Crystal & Case & Functional & Remark & Voronoi spin population of the atom [electrons] & s-projected spin magnetization within the atom's PAW sphere [electrons] & Np↑ − Np↓ in the atom's PAW sphere [electrons] \\
\hline
low quartz (O2Si) & germanium on the silicon site, charge -1, spin 1/2, about C1 symmetry, nucleus: Si with 4 O at 1.58 to 1.63 Å, 3.22 Å from the atom with the most spin & HSE & a lower, rearranged state exists & 0.005 & 0.003 & 0.003 \\